| Crystal | Functional | Remark | Heat of reaction ΔH at 298 K [kJ mol⁻¹] |
|---|---|---|---|
| the gas-phase ligand exchange SiHCl3 + BBr3 → SiBrCl3 + BHBr2 | CCSD(T)//ωB97X-D3(BJ) | not checked against measurements | -16.0 |
| Sn(CH3)4 + SiCl2 → Sn(SiCl2CH3)(CH3)3 (insertion, gas phase) | r²SCAN-D4//ωB97X-D3(BJ) | - | -208.0 |